Calculated properties

CsErMnBr6 (space group P312) by r2SCAN+U+rVV10 → nearest-neighbour Mn–Br distance 2.70 Å, nearest-neighbour Er–Br distance 2.76 Å, nearest-neighbour Cs–Br distance 3.56 Å
Ba4AuZn3 (space group Pmm2) by r2SCAN meta-GGA → absorption cross section per particle volume (C_abs/V) for a small sphere immersed in water, 400 to 700 nm 36 μm²/μm³, absorption cross section per particle volume (C_abs/V) for a small sphere immersed in water, 700 to 1350 nm 6.4 μm²/μm³
monoclinic Cs₅NpSe₆ (space group C2/m, #12) by r2SCAN+rVV10 → average volume per atom 40.2 Å3/atom
Ba2Ag(BO3)2 (space group C2/m) by r2SCAN meta-GGA → EFG tensor eigenvalue Vzz for Ag 10.3 ×10²¹ V/m², asymmetry parameter of the electric field gradient at Ag 0.46, EFG tensor eigenvalue Vzz for Ba 8.41 ×10²¹ V/m², asymmetry parameter of the electric field gradient at Ba 0.17, magnitude of the Ba quadrupole coupling constant 48.0 MHz, frequency of the uppermost Ba NQR line 24.1 MHz